Computed values

Calculations on a Ga atom (bonded to 4 O; 3.48 Å from the defect) at an O vacancy holding one H (charge -1; as H on metal; the missing O was bonded to 1 In, 1 Ga and 2 Zn; nearest metals Zn at 1.7 Å, Ga at 2.0 Å, Zn at 2.3 Å, In at 2.5 Å and Zn at 3.2 Å) in low-density amorphous InGaZnO₄ (4.75 g/cm³) with r2SCAN (remark: such values missed their lab check; a learned potential made the glass; it may ionize in a larger cell; metals trap two of the electrons, and in HSE06 such forms are almost never as stable as charge +1) yield a gallium-71 quadrupolar coupling C_Q of 25.7 MHz and a η_Q of 0.49.